First-principles data

formula, space group, case, functional, E_surf [J/m²]
BeFeNi2(110) surface, "P4/mmm, tetragonal", 5.4 Å film, PBE, 2.36
zabuyelite (Li2CO3), "C2/c, monoclinic", "(001) slab, 11.2 Å film", PET-OMAD-S (machine-learned potential), 0.20